Task: estimate the r²SCAN result for the (1 1 0) face of CsCl-type ZrNi (spin polarization neglected).
Answer: surface energy γ 1.50 J/m^2

Q: What does r²SCAN+rVV10 give for the (151) surface of CaThBi4 (Cmcm)?
A: The surface energy γ is 0.69 J/m^2.

Task: estimate the r²SCAN result for the (0 0 1) face of chalcopyrite NaPN₂.
Answer: surface energy γ 1.87 J/m^2

Q: What does r²SCAN give for the (10-11) face of TiP-type HfAs?
A: The surface energy γ is 1.36 J/m^2.

Task: estimate the r²SCAN+rVV10 result for the (110) surface of Yb3PtN (Pm-3m) (another cut) (remark: perhaps lowered by a distortion).
Answer: surface energy γ 1.32 J/m^2

Task: estimate the GGA-PBE result for the (100) surface of Ta4N5 (I4/m).
Answer: surface energy γ 1.69 J/m^2

Q: What does GGA-PBE give for the (11-20) face of BaMo₃P₃ (#176)?
A: The surface energy γ is 0.32 J/m^2.

Task: estimate the r²SCAN result for the (0 3 1) face of TmPdGe (#44).
Answer: surface energy γ 1.26 J/m^2

Q: What does GGA-PBE give for the (2 1 1) face of Th₂Pd (#140)?
A: The surface energy γ is 1.16 J/m^2.

Q: What does r²SCAN give for the (0 1 5) face of AcTlSi (#74)?
A: The surface energy γ is 0.55 J/m^2.

Q: What does r²SCAN+rVV10 give for the (0001) face of zirconium nitride iodide (#166)?
A: The surface energy γ is 0.14 J/m^2.

Task: estimate the GGA-PBE result for the (1 1 1) face of CaAu (#63).
Answer: surface energy γ 0.58 J/m^2

Q: What does r²SCAN+rVV10 give for the (1 1 0) face of cubic lanthanum(III) hydride?
A: The surface energy γ is 0.99 J/m^2.

Q: What does r²SCAN+rVV10 give for the (0 1 1) face of BaSeS (#2)?
A: The surface energy γ is 0.44 J/m^2.

Task: estimate the r²SCAN+rVV10 result for the (10-11) surface of Ti2InN (P63/mmc).
Answer: surface energy γ 1.97 J/m^2

Task: estimate the r²SCAN+rVV10 result for the (3 3 1) face of LiY₂Os (#225).
Answer: surface energy γ 1.26 J/m^2